Simulation summary

The band of the symmetric Si-H stretch of SiH3 bonded to Si (one mode per cell) at the reacting site before the step Si2H5* → SiH* + SiH4(g) (at two bonded surface atoms (Si-Si2H5 and Si-H)) on otherwise H-covered Si(110) (1.3 nm² cell) was studied in r²SCAN+rVV10, where its vibrational frequency in the harmonic approximation equals 2204 cm^-1, its 0→1 transition wavenumber (Morse oscillator estimate) equals 2128 cm^-1 and its harmonic frequency with H replaced by D equals 1569 cm^-1.

Al3Sc in Pm-3m (L12 structure, in shear on (111) along [1-10], other stresses relaxed) was studied in r²SCAN, where its small-strain shear modulus equals 85 GPa.

Si nitride Si-N scission by H$_{3}$PO$_{4}$ (Si(OH)F$_{2}$-NHSiH$_{3}$ cluster, aqueous phase) (3 extra explicit H2O, [etchant] = 1 M, associative pathway) was studied in r²SCAN-D4/SMD//B3LYP-D4 (remark: this method missed its lab check; no saddle was found, so a constrained structure stands in for it), where its G$_{rel}$ of the 3rd TS (Si-N bond-breaking step, T = 25 °C, zero at isolated reactants) equals 7.3 kJ/mol.

One Kr atom in amorphous Si$_{28}$B$_{24}$N$_{54}$C$_{8}$H$_{10}$ cell representing SiBCN with 8 at.% H (at the bottleneck of one simulation cell, in a ring of 5 Si, 4 B, 1 C and 8 N atoms, centered 1.68 Å from the nearest atom of the unperturbed glass, shortest contact Kr–H 1.94 Å) was studied in r²SCAN+rVV10 (remark: the glass is a bond-switching model), where its hop length d over the migration barrier equals 3.7 angstrom, its Δr$_{max}$ of the glass atoms (initial to final state of the jump) equals 1.1 angstrom, its barrier height of that single hop above the higher of its two minima, at coarser numerical settings equals 0.15 eV and its barrier height of that single hop above the lower of its two minima, at coarser numerical settings equals 1.41 eV.

a single gas-phase pair of neutral Mo and W atoms (lowest-lying state found, measured from the free-atom dissociation limit) was studied in scalar-relativistic LDA (remark: not checked against measurements; lacks spin-orbit coupling, which matters here), where its interaction energy at a separation of 1.1 Å equals 123.0 eV, its interaction energy at a separation of 1.2 Å equals 70.49 eV, its interaction energy at a separation of 1.3 Å equals 38.36 eV, its interaction energy at a separation of 1.4 Å equals 18.64 eV, its interaction energy at a separation of 1.5 Å equals 6.734 eV and its interaction energy at a separation of 1.6 Å equals -0.223 eV.

an extra H atom in amorphous Ti42Si8N50 (mean over cells, without zero-point energy) was studied in r²SCAN (remark: not checked against measurements; for H in metallic glasses such barriers are mostly above the measured ones; a learned potential made the glass), where its permeation activation energy (per atom, referenced to gas-phase H$_{2}$) equals 1.21 eV.

Pentakis(dimethylamido)tantalum adsorbed on a full inhibitor layer of acetylacetone (enol) (bound by Hacac → C5H7O2* + ½ H2; 2.7 per nm²) on bare (110) face of tungsten (cell footprint 1.48 nm²) was studied in rev-vdW-DF2//r²SCAN+rVV10 (remark: not checked against measurements), where its adsorption energy of the intact molecule, negative when bound equals -0.66 eV.

lone Rh atom on a substrate-free h-BN monolayer having a divacancy (adsorption minimum, periodically repeated 70-atom sheet) was studied in r²SCAN+rVV10, where its highest occupied level relative to vacuum on the atom side equals -4.90 eV and its E$_{LUMO}$ − E$_{vac}$ (atom side) equals -4.02 eV.